Simulation summary

Within ωB97M-V/SMD//B3LYP-D4, the aqueous cleavage of the Ga-O bond of Ga(OH)2(H2O)-OSn(OH)3 (a cluster model of an oxide of In, Ga, Zn or Sn, such as IGZO or ITO) by oxalic acid (3 further explicit waters, etchant at 1 mol/L, a path on which the metal first binds the new group) (remark: this method missed its lab check; the metal has fewer neighbors than in many solids, so may react far more easily than its film; the metal may hold too few waters; ωB97M-V's barriers on metals are below measured ones; forms with a further bridge, which can be much lower, were left out) is found to have a Gibbs free energy barrier at 25 °C (largest rise from the reactants or any preceding minimum) of 48.6 kJ/mol and a decadic logarithm of the Eyring–Polanyi rate per bond in s⁻¹ at 25 °C with etchant at 1 mol dm⁻³ of 4.3.